Compound	Space group	Functional	Remark	Modulus of rigidity (Hill average) [GPa]	VRH-averaged elastic modulus E [GPa]	Elastic tensor component C11 [GPa]	Elastic tensor component C12 [GPa]	Elastic tensor component C13 [GPa]	Elastic tensor component C33 [GPa]
Hf3As2S3	P-62m	r²SCAN	doubtful: the cell is unstable against strain in DFT	24.70	68.60	235.2	103.6	38.93	143.3
SnZnSe2	R3m	PET-MAD-S 1.6+D3(BJ) (machine-learned potential)	-	18.03	45.04	77.69	26.43	8.80	43.36